A sheet of BiSbSeTe2 in C2/m (3L) was studied in PBE+D3(BJ), where its m_e* equals 0.08 m_e.
Within PBE0@PBE, the (100) face of beta-NaFeO2-type MgSiN2 (8.0 Å thick) is found to have an electron affinity χ of 1.98 eV.
PtCuAl4 in I422 was studied in PBE, where its cell volume per atom equals 15.7 Å³ per atom.
Sb4S3Te3 in C2/m was studied in PBE, where its enthalpy of formation equals -0.15 eV atom⁻¹.
Within PBE, Sc4In3N7 in C2/m is found to have an a-axis length of 5.641 Å, a cell parameter along the b axis of 3.257 Å and a unit-cell edge length c of 18.64 Å.
A neutral xenon interstitial defect (Xe_i) in BeCd3Zn2S6 in P3m1 (36-atom cell, μ_i = μ_i(pure element)) was studied in MACE-MPA-0 (machine-learned potential), where its formation enthalpy equals 3.54 eV.
Al substituting for Sc in YScInN3 in I4mm (1 in 5) was studied in SevenNet-l3i5 (machine-learned potential), where its energy of substitution equals 2.38 eV.
BaSr2Ti3O9 in P-3m1 was studied in SevenNet-0 (machine-learned potential) (remark: doubtful: the cell and its end members may not have kept one structure), where its formation energy referenced to the Pm-3m phases of BaTiO3 and SrTiO3 equals 4.793 meV atom⁻¹.
TaVN in P4/nmm was studied in PBE, where its lowest zone-center optical phonon frequency (negative if imaginary) equals 105.8 cm-1.
The (0001) face of hexagonal WSi2 (4.4 Å thick) was studied in PBEsol, where its E_vac − E_F equals 4.49 eV. When WSi2 (I4/mmm) is measured, the work function is 4.62 eV.
Within PET-OMat-S (machine-learned potential), cesium replacing potassium (Cs_K) in KAlF4 in I-4m2 (substitution level 1/8) is found to have an energy of substitution of 0.00 eV.
Within PBEsol, Al3GaN4 in P-43m is found to have a formation energy referenced to the F-43m phases of GaN and AlN of 1.138 meV atom⁻¹.
The (001) face of rutile VO2 in P4_2/mnm (5.6 Å thick) was studied in PBEsol, where its E_vac − E_F equals 4.81 eV. In the lab, VO2 (P21/c) shows a work function of 4.81 eV.
Within PET-OMAD-S (machine-learned potential), the (100) face of GeTiO4 in Cmmm (6.5 Å thick) is found to have a specific surface energy of 0.48 J m⁻².
A sheet of HfTiSe4 was studied in PBE, where its E_vac − E_F equals 5.31 eV.
Within LDA, sulfur replacing selenium (S_Se) (site 3 of 3) in In3GaTeSe3 in P3m1 (substitution level 1/12) (remark: doubtful: it includes the strain energy of another functional's geometry) is found to have an energy of substitution of -0.24 eV.
Within SevenNet-l3i5 (machine-learned potential), a neutral native mercury interstitial (Hg_i) in cinnabar-type HgTe (+2.25% biaxial (0001) strain, 24-atom supercell, Te-rich conditions) is found to have a formation enthalpy of 0.98 eV.
In2Al4AsP5 in P3m1 was studied in PBEsol, where its direction-averaged hole mass m_h (harmonic mean) equals 0.330 m_e and its formation energy referenced to the P3m1 phases of InAl2As3 and InAl2P3 equals 5.379 meV atom⁻¹.
Within LAK, a neutral P-on-Al antisite (next to 1 As and 3 Sb) in Al6As2PSb3 in P31m (36-atom cell) is found to have a maximum local spin moment of 0.000 μ_B.
Within PBEsol+D3(BJ), the (001) face of orthorhombic BaBr2 (19.7 Å thick) is found to have an electron affinity χ of 1.51 eV.
AlGa2P3O12 in C2 was studied in PBE, where its D_calc equals 3.055 g/cc, its avg. NN distance r_NN equals 1.588 Å, its a-axis length equals 8.717 Å, its cell parameter along the b axis equals 5.023 Å, its unit-cell edge length c equals 11.21 Å and its interaxial angle β in the conventional cell equals 90.65 deg.
HfZrSe4 in C2/m was studied in PBE+D3(BJ), where its average layer-to-layer distance equals 6.057 Å.
The (110) surface of L10 CoNi in P4/mmm (5.1 Å film) was studied in r²SCAN, where its computed VBM–CBM gap equals 0.00 eV.
Within LDA, arsenic replacing germanium (As_Ge) (site 4 of 4) in Ge4Si in C2/m (substitution level 1/24) (remark: doubtful) is found to have an energy of substitution of 0.64 eV.